Simulation summary

interstitial H near the interface of amorphous Al2O3 on amorphous InGa3Zn2O8, 5.7 Å into the amorphous Al2O3 from interface 2, bonded to 1 O at charge +1, bonded to 2 Al at charge -1 / hybrid DFT (HSE06) (remark: one site in one model; a metastable level; its depth differs with its charge; this method missed its lab check; includes rebonding) / mass-weighted displacement ΔQ between the charge states (0/-1): 8.0 amu^½ Å
3C-silicon carbide, vacant silicon site (VSi), total spin moment of 0 μB in the 0 charge state and 1 μB in the -1 charge state, with a metastable structure in the -1 charge state / DD-r2SCAN (remark: the spin is unsure; may be a broken-symmetry spin state) / mass-weighted displacement ΔQ between the charge states (0/-1): 0.71 amu^½ Å / largest displacement of an atom between the charge states (0/-1): 0.06 Å
wurtzite aluminum nitride (P6₃mc), beryllium–vacancy complex (BeAl–VAl), total spin moment of 0 μB in the 0 charge state and 1 μB in the -1 charge state / hybrid DFT (HSE06) (remark: the spin is unsure; may be a broken-symmetry spin state) / mass-weighted displacement ΔQ between the charge states (0/-1): 1.24 amu^½ Å / largest displacement of an atom between the charge states (0/-1): 0.15 Å
alpha-Al2O3 (R-3c), interstitial Rh, net spin 0 μB at charge +3 and 1 μB at charge +2, in a metastable form at charge +3 / DFT (r2SCAN) / mass-weighted displacement ΔQ between the charge states (+3/+2): 1.44 amu^½ Å / largest displacement of an atom between the charge states (+3/+2): 0.18 Å
zinc-blende Si₀.₅Ge₀.₅ (F-43m), nitrogen-on-silicon substitution (NSi), ordered alloy, total magnetic moment 1 μB for q = 0 and 0 μB for q = -1, metastable configuration for q = -1 / HISS (remark: the same atoms are lower as another defect) / mass-weighted displacement ΔQ between the charge states (0/-1): 0.62 amu^½ Å / largest displacement of an atom between the charge states (0/-1): 0.02 Å
monoclinic gallium oxide, arsenic-on-oxygen substitution (AsO), 3-fold Ga-coordinated O site, mean distance 1.91 Å, total magnetic moment 0 μB for q = +3 and 1 μB for q = +2, metastable configuration for q = +3 / HISS (remark: it has rearranged away from the named sites; one charge is never the lowest (negative U)) / mass-weighted displacement ΔQ between the charge states (+3/+2): 5.59 amu^½ Å / largest displacement of an atom between the charge states (+3/+2): 0.49 Å
beta-Si3N4 (P63/m), C on Si's site next to interstitial H, net spin 1 μB at charge -2 and 0 μB at charge -3, in a metastable form at charge -3 / hybrid DFT (HSE06) (remark: it has rearranged away from the named sites; one charge is never the lowest (negative U)) / mass-weighted displacement ΔQ between the charge states (-2/-3): 2.19 amu^½ Å / largest displacement of an atom between the charge states (-2/-3): 0.32 Å
zinc-blende InP (F-43m), interstitial H, net spin 1 μB at charge 0 and 0 μB at charge -1, in a metastable form at charge 0 / hybrid DFT (HSE06) (remark: one charge is never the lowest (negative U)) / mass-weighted displacement ΔQ between the charge states (0/-1): 5.20 amu^½ Å / largest displacement of an atom between the charge states (0/-1): 0.38 Å
baddeleyite-type hafnium oxide, carbon–hydrogen complex (C(O)–Hᵢ), 4-fold Hf-coordinated O site, mean distance 2.20 Å, total magnetic moment 1 μB for q = 0 and 0 μB for q = -1, metastable configuration for q = 0 / DFT (r2SCAN) (remark: one charge is never the lowest (negative U)) / mass-weighted displacement ΔQ between the charge states (0/-1): 2.38 amu^½ Å / largest displacement of an atom between the charge states (0/-1): 0.20 Å
interstitial hydrogen near the SiO₂-on-Si₀.₇₅Ge₀.₂₅(110) interface, Si₀.₇₅Ge₀.₂₅ strained to Si, 0.1 Å into the Si0.75Ge0.25 from interface 2, bonded to 1 O at charge +1, bonded to 1 Si at charge -1 / hybrid DFT (HSE06) (remark: one site in one model; a metastable level; this method missed its lab check; includes rebonding) / mass-weighted displacement ΔQ between the charge states (0/-1): 10.2 amu^½ Å
CuAu-I ordered In0.5Ga0.5As, Tc dopant on a Ga site, total spin moment of 1 μB in the +1 charge state and 0 μB in the 0 charge state / DD-r2SCAN / mass-weighted displacement ΔQ between the charge states (+1/0): 1.14 amu^½ Å / largest displacement of an atom between the charge states (+1/0): 0.03 Å
diamond cubic silicon (Fd-3m), boron–zinc complex (BSi–ZnSi), total spin moment of 1 μB in the 0 charge state and 0 μB in the -1 charge state / hybrid DFT (HSE06) (remark: the spin is unsure) / mass-weighted displacement ΔQ between the charge states (0/-1): 1.28 amu^½ Å / largest displacement of an atom between the charge states (0/-1): 0.08 Å
an O vacancy near the interface of HfO2/SiO2 on Si(001), 1.6 Å into the amorphous HfO2 from interface 2, the first interface of SiO2 with HfO2, at a site bonded to 3 Hf / hybrid DFT (HSE06) (remark: one site in one model; one charge is only metastable; the glass itself may hold the carrier; the defect moves or rebonds away from this site; a lower structure may be missing; this method missed its lab check; includes rebonding) / mass-weighted displacement ΔQ between the charge states (+2/0): 19.3 amu^½ Å
wurtzite GaN (P63mc), Cd on Ga's site, net spin 1 μB at charge 0 and 0 μB at charge -1 / DFT (r2SCAN) / mass-weighted displacement ΔQ between the charge states (0/-1): 0.60 amu^½ Å / largest displacement of an atom between the charge states (0/-1): 0.03 Å
α-quartz silica, tin–vacancy complex (SnSi–VO), total spin moment of 1 μB in the -1 charge state and 0 μB in the -2 charge state / DD-r2SCAN (remark: the same atoms are lower as another defect) / mass-weighted displacement ΔQ between the charge states (-1/-2): 4.32 amu^½ Å / largest displacement of an atom between the charge states (-1/-2): 0.44 Å
monoclinic ZrO2 (P21/c), Al on Zr's site, net spin 1 μB at charge 0 and 0 μB at charge -1 / hybrid DFT (HSE06) (remark: the same atoms are lower as another defect) / mass-weighted displacement ΔQ between the charge states (0/-1): 2.79 amu^½ Å / largest displacement of an atom between the charge states (0/-1): 0.25 Å
bixbyite indium oxide (Ia-3), vacancy–hydrogen complex (Va(O)–Hᵢ), total spin moment of 0 μB in the +3 charge state and 1 μB in the +2 charge state / DD-r2SCAN (remark: one charge is never the lowest (negative U); the pair isn't bound at some charges) / mass-weighted displacement ΔQ between the charge states (+3/+2): 2.60 amu^½ Å / largest displacement of an atom between the charge states (+3/+2): 0.12 Å
monoclinic IGZO (P2/m), indium–oxygen divacancy (VIn–VO), In and O sites in an ordered cation arrangement, the In site with 6 O neighbours (mean distance 2.19 Å), the O site with 3 In + 1 Zn (mean distance 2.12 Å), net moment of 2 μB in charge state +1 and 1 μB in charge state 0 / DD-r2SCAN (remark: one charge is never the lowest (negative U)) / mass-weighted displacement ΔQ between the charge states (+1/0): 3.61 amu^½ Å / largest displacement of an atom between the charge states (+1/0): 0.21 Å
near-interface N dangling bond back-bonded to two Si for Si₃N₄ on polar Al₀.₂₅Ga₀.₇₅N faces, 3.3 Å into the amorphous Si3N4 from interface 1, the metal face, (0001), of Al0.25Ga0.75N against Si3N4 / hybrid DFT (HSE06) (remark: one site in one model; one charge is only metastable; the glass itself may hold the carrier; this method missed its lab check; includes rebonding) / mass-weighted displacement ΔQ between the charge states (+1/0): 5.3 amu^½ Å
an O vacancy near the interface of Al2O3 on Al0.25Ga0.75N(0001), 3.9 Å into the amorphous Al2O3 from interface 2, the N face, (000-1), of Al0.25Ga0.75N against Al2O3, at a site bonded to 4 Al / hybrid DFT (HSE06) (remark: one site in one model; one charge is only metastable; the glass itself may hold the carrier; a lower structure may be missing; this method missed its lab check; includes rebonding) / mass-weighted displacement ΔQ between the charge states (+2/0): 10.5 amu^½ Å
oxygen vacancy (V_O) close to the interface between amorphous HfO₂ and amorphous InGa₃Zn₂O₈, distance to interface 1 = 4.1 Å, in a-InGa₃Zn₂O₈, nearest neighbors 1 × Ga, 2 × In / hybrid DFT (HSE06) (remark: one site in one model; one charge is only metastable; the glass itself may hold the carrier; a nearby site is lower; a lower structure may be missing; this method missed its lab check; includes rebonding) / mass-weighted displacement ΔQ between the charge states (+2/0): 15.4 amu^½ Å